| Crystal | Symmetry | Method | Average spin moment per Cu atom including induced moments [Bohr magnetons] |
|---|---|---|---|
| SrCaCu2O4 | I4/mmm | r2SCAN | 0.55 |
| Sr3Cu2O4F2 | I4/mmm | r2SCAN | 0.58 |